Simulation summary

Crystal, Space group, System, Theory, Theoretical Eg (direct) [eV], observed
LaLuO3, P3m1, +0.8% uniaxial strain along [0001], PBE+D3(BJ), 4.360, "unstrained LaLuO3 (perovskite, Pnma): optical gap 5.6 eV"